Computed values

Q: What does HSE06 give for C10H7F2N3O in P-1?
A: The theoretical minimum vertical gap between the valence and conduction bands is 4.29 eV and the theoretical Eg (with SOC) is 4.23 eV.

Q: What does HSE06 give for La2Nd2O4Se3 in Amm2 (remark: 4f levels left out)?
A: The theoretical minimum vertical gap between the valence and conduction bands is 2.24 eV.

Task: estimate the HSE06 result for RbCoNpS3 (rubidium cobalt neptunium sulfide) in P21/m.
Answer: theoretical minimum vertical gap between the valence and conduction bands 0.89 eV

Q: What does HSE06 give for C18H14CuN8 in P-1?
A: The theoretical minimum vertical gap between the valence and conduction bands is 4.02 eV.

Q: What does GW (G0W0 from r²SCAN) give for ZnSiAsP in I212121?
A: The theoretical minimum vertical gap between the valence and conduction bands is 2.01 eV, the VBM quasiparticle weight Z is 0.78, the renormalisation factor Z at the conduction-band minimum is 0.80, the theoretical Eg (with SOC) is 1.92 eV and the theoretical spin-orbit-corrected direct band-gap energy is 1.98 eV.

Task: estimate the HSE06 result for YPaS4 (yttrium protactinium sulfide) in C2/m.
Answer: theoretical minimum vertical gap between the valence and conduction bands 2.52 eV, theoretical Eg (with SOC) 2.31 eV and theoretical spin-orbit-corrected direct band-gap energy 2.45 eV

Task: estimate the HSE06 result for SrTiF5 in P21/c.
Answer: theoretical minimum vertical gap between the valence and conduction bands 3.31 eV

Q: What does HSE06 give for GeRb4S6Si in Cm?
A: The theoretical minimum vertical gap between the valence and conduction bands is 3.62 eV and the theoretical Eg (with SOC) is 3.53 eV.